With r2SCAN+rVV10, we obtain for the etch step (*O)2SiF2 + FNO(g) → (*O)SiF3 + *ONO (FNO breaking the Si-O back bond) on amorphous SiO2 with an areal fluorine density of 4.1 atoms/nm² (at the Si that starts bonded to F at 1.56, F at 1.58, O at 1.60 and O at 1.61 Å, whose 1.61 Å bond breaks, 1.45 nm² cell) (remark: one patch of a glass that a learned potential made; one site of one small amorphous model; the surface is metastable, as it has a lower form) a change in the cell's outward dipole (with the products adsorbed, from the surface before the step) of 0.06 e Å.
Calculations on the etch step SOCl2(g) → Cl (on 1 Ti) + SOCl (on 1 O and 1 Ti) (SOCl2 breaking its S-Cl bond) on bare anatase TiO2(101) (1.16 nm² cell) with r2SCAN+rVV10 yield a change in the cell's outward dipole (with the products adsorbed, from the surface before the step) of -0.29 e Å.
Calculations on the etch step (*Ge)(*GeH)2GeH + H2(g) → (*Ge)(*GeH)GeH2 + *GeH2 (H2 breaking the Ge-Ge chain bond) on (110)-oriented germanium in which every top surface atom carries one H atom (1.36 nm² cell) with r2SCAN+rVV10 yield a change in the cell's outward dipole (at the transition state, from the surface before the step) of 0.02 e Å and a change in the cell's outward dipole (with the products adsorbed, from the surface before the step) of -0.02 e Å.
Calculations on the etch step (*N)SnF3 + HCl(g) → *NH + SnClF3(g) (HCl breaking the last Sn-N back bond; once the site has reacted with 2 HF; Sn in place of the reacting Si atom; the site also has a dative bond to *NH; the site also has a dative bond to *NH2) on β-phase Si3N4 (0001) surface functionalized with NH2 at 6.0 groups/nm² and NH at 6.0 groups/nm² (1.50 nm² cell) with r2SCAN+rVV10 yield a change in the cell's outward dipole (after the step, with any gaseous product gone, from the surface before the step) of 0.88 e Å.
With r2SCAN+rVV10, we obtain for the etch step (*Ge)(*GeH)(*Si)SiH + HCl(g) → (*Ge)(*GeH)SiHCl + *SiH (HCl breaking the Si-Si back bond) on H/Si0.5Ge0.5(100)-(2×1) at a coverage of one H on each dimer atom (at the Si that starts bonded to H at 1.49, Si at 2.36, Ge at 2.40 and Ge at 2.45 Å, whose 2.36 Å bond breaks, 1.22 nm² cell) (remark: one random arrangement of the alloy) a change in the cell's outward dipole (after the step, with any gaseous product gone, from the surface before the step) of -0.14 e Å.
Calculations on the etch step Cl2(g) → Cl (on a further Si) + Cl (on a further Si), with the surface's Si-Si parted (the first reaction of Cl2 near the Si-Si back bond of (*Si)SiF3; once the site has reacted with 2 F2) on F-terminated Si(100)-(2×1) (one F per dimer atom) (1.18 nm² cell) with r2SCAN+rVV10 yield a change in the cell's outward dipole (at the transition state, from the surface before the step) of 0.03 e Å and a change in the cell's outward dipole (with the products adsorbed, from the surface before the step) of 0.13 e Å.
With r2SCAN+rVV10, we obtain for a neutral O atom on C's site in H-terminated 4H-SiC(000-1) (0.98 nm² cell) (remark: includes a rearrangement of the surface) a change in the cell's outward dipole (with O in the top atomic layer, from the slab with O in the fifth atomic layer) of -0.20 e Å and a change in the cell's outward dipole (with O in the third atomic layer, from the slab with O in the fifth atomic layer) of 0.11 e Å.
Calculations on the reaction Sn (adatom) + Sb (top layer) → Sn (top layer) + Sb (adatom) (incorporation of an adatom) on clean Si(001)-2×1, with its top layer of Sb (2.36 nm² cell) with r2SCAN+rVV10 (remark: includes a rearrangement of the surface) yield a change in the cell's outward dipole (with Sn in the top layer, and the Sb atom that it displaced as an adatom nearby, from the slab with Sn as an adatom) of -0.04 e Å.
Calculations on the etch step *Mg + *OH + HF(g) → *Mg-F + H2O(g) (HF turning OH into H2O; once the site has reacted with 1 HF) on uncovered MgO (100) crystal face (1.41 nm² cell) with r2SCAN+rVV10 yield a change in the cell's outward dipole (after the step, with any gaseous product gone, from the surface before the step) of 0.09 e Å.
Calculations on a neutral Ge atom on C's site in H-covered diamond(111) (0.88 nm² cell) with r2SCAN+rVV10 yield a change in the cell's outward dipole (with Ge in the top atomic layer, from the slab with Ge in the eighth atomic layer) of -0.01 e Å, a change in the cell's outward dipole (with Ge in the second atomic layer, from the slab with Ge in the eighth atomic layer) of 0.03 e Å, a change in the cell's outward dipole (with Ge in the third atomic layer, from the slab with Ge in the eighth atomic layer) of -0.01 e Å and a change in the cell's outward dipole (with Ge in the fourth atomic layer, from the slab with Ge in the eighth atomic layer) of -0.01 e Å.
With r2SCAN+rVV10, we obtain for the reaction As4(g) → As4* (adsorption of a growth species) on clean GaP(001)-2×4 with mixed dimers (2.36 nm² cell) a change in the cell's outward dipole (with the molecule adsorbed, from the slab before adsorption) of 0.13 e Å.
Calculations on the etch step *AlF + HCl(g) → *AlF-Cl + H (on 1 N) (HCl splitting its H-Cl bond) on AlN(10-10) surface with one terminal Al-F bond per top-layer Al and one terminal N-H bond per top-layer N (0.93 nm² cell) with r2SCAN+rVV10 yield a change in the cell's outward dipole (with the products adsorbed, from the surface before the step) of 0.03 e Å.